- AuAlS2 (P2/c), (110) face, 12.6 Å film: GGA-PBEsol surface energy σ 0.67 J m⁻²
- Ru4Ir4Co (I4/mmm), (110) face, 11.3 Å film: GGA-PBEsol surface energy σ 3.59 J m⁻²